* rhombohedral Sc4Co2Rh (R-3m): r2SCAN + SOC magnetic anisotropy constant 0.091 MJ/m³, magnetic anisotropy energy 0.035 meV per magnetic atom
* H-terminated diamond(001) with a Pt overlayer: DFT (r2SCAN) interface energy 1.94 J/m²
* TiV2Ga (Cmcm): r2SCAN + SOC magnetic anisotropy constant 0.011 MJ/m³, magnetic anisotropy energy 0.0040 meV per magnetic atom
* orthorhombic CaPtAu (Imma), Au-197 Moessbauer spectrometry: DFT (r2SCAN) quadrupole splitting (Au) -3.40 mm/s, field gradient Vzz (Au) -31.7 ×10²¹ V/m², field gradient's asymmetry (Au) 0.25
* WN2 (Fd-3m), Mo on W's site, in equilibrium with the phases into which the crystal would decompose: r2SCAN with HSE06 band edges formation energy with Fermi level at valence band top (charge 0) 0.51 eV
* tetragonal Ti3MoMn4 (P4/mmm): DFT (r2SCAN) energy above hull 71 meV/atom
* cubic Ba2PbUO6 (Fm-3m): r2SCAN + SOC (remark: The undoped crystal's own electrons and holes change the coefficient by 10 μV/K or more up to 10¹⁹ per cm³ at 600 K and up to 10²⁰ at 900 K, and the second set's often at heavier doping and lower temperature too. Those values, of which some even have their sign reversed, hang on the gap, and on giving electrons and holes the same relaxation time. r2SCAN usually makes a gap too narrow. HSE06 gives these bands a gap of 2.46 eV; The electrons are so heavy that they may hop rather than move in bands, which the calculation assumes) undoped Seebeck coefficient (600 K) 1011 μV/K
* tetragonal ScNiRh4In2 (P4/mmm): r2SCAN + SOC orbital moments (spins along c, Rh) 0.018 μB, orbital moments (spins along a, Rh) 0.013 μB
* tetragonal Y2RhAuC (P4/mmm), Au-197 Moessbauer spectrometry: DFT (r2SCAN) quadrupole splitting (Au) -0.74 mm/s, field gradient Vzz (Au) -7.00 ×10²¹ V/m², field gradient's asymmetry (Au) 0.00
* tetragonal Sc5AuGa4 (P4/mmm), Au-197 Moessbauer spectrometry: DFT (r2SCAN) quadrupole splitting (Au) -0.08 mm/s, field gradient Vzz (Au) -0.71 ×10²¹ V/m², field gradient's asymmetry (Au) 0.00
* orthorhombic PtZn2Al6 (Immm): DFT (r2SCAN) field gradient Vzz (Pt) 1.44 ×10²¹ V/m², field gradient's asymmetry (Pt) 0.09
* monoclinic NaPr2IrO6 (P21/c), Ir-193 Moessbauer spectrometry: DFT (r2SCAN) quadrupole splitting (Ir) 4.43 mm/s, field gradient Vzz (Ir) 28.7 ×10²¹ V/m², field gradient's asymmetry (Ir) 0.13